First-principles data

layered hexagonal (held flat) Al0.67Sc0.33N with Zn on 2.08% of the cation sites and Hf on 2.08% of the cation sites, stress-free, one quasi-random Al30Sc16HfZnN48 cell
functional: r²SCAN+rVV10
ECN(Hf): 4.9
d_mean(Hf), bond length: 2.090 Å
ECN(N): 4.5
d_mean(N), bond length: 2.019 Å